formula	space group	case	functional	surface energy σ [J m-2]
MnCo4	I4/m	(100) slab, film thickness 8.2 Å	r²SCAN	2.4
ZnHfN2	P3m1	(11-20) slab, film thickness 4.8 Å	PET-OMat-S (machine-learned potential)	1.6